According to r2SCAN meta-GGA, Cd3HgTe4 (space group Amm2) has a ΔH_mix relative to CdTe (P42/mnm) and HgTe (P42/mnm) of 2.839 meV per atom. According to DFT (PBEsol), CdHg3Te4 (space group Amm2) has a ΔH_mix relative to CdTe (P42/mnm) and HgTe (P42/mnm) of 3.431 meV per atom.